Task: estimate the r2SCAN-L result for Sn2InPd3 [P-6m2] (remark: doubtful: it includes the strain energy of another functional's geometry).
Answer: energy per atom referenced to the P6/mmm-ordered phase with 60% unlike pairs 50.64 meV per atom